KCeSiSe4 in P2_1, monoclinic was studied in r2SCAN+rVV10, where its opposite-spin valence band edge below the VBM equals 1.01 eV and its energy separation between the spin-up and spin-down conduction band minima equals 0.66 eV.